DFT results

At the r2SCAN+rVV10 level, Pmc21 ScAlN2(010) [wurtzite (10-10)] on Fm-3m PbTe(100) shows a work of separation W$_{sep}$ of 1.00 J m⁻², a shortest film–substrate distance of 2.41 angstrom and an interface dipole (ID) of -1.41 eV.
At the r2SCAN with HSE06 band edges level, Au2Pb on AlGaN2(0001) (remark: this method failed its lab check) shows a Schottky barrier height for electrons of 1.65 eV and a Schottky barrier height for holes of 2.53 eV.